Calculated properties

Calculations on the reaction Ga(CH3)3(g) + NH2* → NH(Ga(CH3)2)* + CH4(g) (exchange with a surface group; the two bonds swap partners) at a surface Al atom on otherwise H-terminated AlN(0001) (H adatoms at 0.75 per surface atom, one of them on an adjacent Al, 1.00 nm² cell) with rev-vdW-DF2//r²SCAN+rVV10 (remark: not checked against measurements; the surface rearranged as it relaxed) yield an adsorption energy before reaction, E(adsorbed) − E(separated) of -0.45 eV, an energy change on going from the separated reactants to the separated products of -1.22 eV, an energy of reaction from isolated reactants to adsorbed products, before any product desorbs of -1.64 eV and a desorption energy of the gaseous product of 0.42 eV.
Calculations on InP (indium monophosphide) (space group #216) (shear plane (111), shear direction [1-10], remaining stresses zero) with r²SCAN yield a small-strain shear modulus of 26.8 GPa.
Calculations on Al(CH₃)₂Cl₂* + CoCl* -> Al(CH₃)Cl₂* + Co(CH₃)Cl* on Al/Co-terminated CoAl (110) with harmonic transition-state theory on optB88-vdW//rev-vdW-DF2 (remark: the same calculation in rev-vdW-DF2 missed its lab check on barriers; further bonds break past the saddle) yield a 300 °C reverse rate constant per site at unit coverages, log10(k/s⁻¹) of 9.9.
With r²SCAN, we obtain for Y-doped wurtzite Al₀.₆₇Sc₀.₃₃N with Y on 16.7% of cation sites ((0001)-oriented film at -2% biaxial strain, single Al₂₄Sc₁₆Y₈N₄₈ special quasirandom structure, monodomain) (remark: the same calculation in r2SCAN+rVV10 missed its lab check) an out-of-plane d33,f of a substrate-clamped film of 10.95 pm/V.
With PBEsol + Boltzmann transport with a constant relaxation time, we obtain for δ-AuSn (space group #194) (r2SCAN-optimized geometry) (remark: the same calculation in r2SCAN missed its lab check on Hall coefficients for a constant mean free path) a 295 K ordinary Hall coeff. (low field, B along a, − for electrons, + for holes) of -1.27 ×10⁻¹⁰ m³/C, a 295 K low-field ordinary Hall coefficient (B along c, electrons negative, holes positive) of -1.69 ×10⁻¹⁰ m³/C and a 295 K ordinary Hall coeff. (low field, avg. over directions, − for electrons, + for holes) of -1.41 ×10⁻¹⁰ m³/C.
With r²SCAN with HSE06 band edges, we obtain for As on O's site in bixbyite In2O3 (space group Ia-3) (in the growth that favours it most, with chemical potentials relative to the elements of 0 eV for As and -2.57 eV for O) (remark: an unsure finite-size correction; not checked against measurements) an E_form at the VBM (q = +5) of -5.93 eV, an E_form at the VBM (q = +4) of -4.52 eV and an E_form at the VBM (q = +3) of -3.01 eV.
With transition-state theory on ωB97M(2)//ωB97M-V, we obtain for the gas-phase reaction In(iPr-fmd)3 + H2O → In(OH)(iPr-fmd)2 + HiPr-fmd (iPr-fmd: N,N'-diisopropylformamidinato) (remark: not checked against measurements; the saddle lies below the separated products; the reactants first form a complex; the barrier from the reactants' complex may be much higher) a log10 of the pseudo-first-order rate constant in s⁻¹ at 100 Pa of co-reactant and 200 °C of 5.5, a log10 of the pseudo-first-order rate constant in s⁻¹ at 100 Pa of co-reactant and 300 °C of 5.4 and a log10 of the pseudo-first-order rate constant in s⁻¹ at 100 Pa of co-reactant and 400 °C of 5.1.
Calculations on an In atom (with a share of the trapped electrons; neighbours O at 2.16, 2.30, 2.33 and 2.42 Å; nearest metal Zn at 2.66 Å; 3.46 Å from the defect) at interstitial H (charge -1; as a hydroxyl; nearest metals Zn at 2.3 Å, Zn at 2.6 Å, Zn at 2.6 Å, In at 2.7 Å and Zn at 2.9 Å) in amorphous phase of InGaZnO₄ (3 K/ps quench) with r²SCAN ΔSCF (remark: not checked against measurements; a learned potential made the glass; metals trap two of the electrons, and in HSE06 such forms are almost never as stable as charge +1; includes a lasting rearrangement of the glass; without the cell's charged background, about 0.2 eV higher per unit of positive charge) yield a ΔEB(In 3d) with respect to the pristine-film In average of -0.08 eV.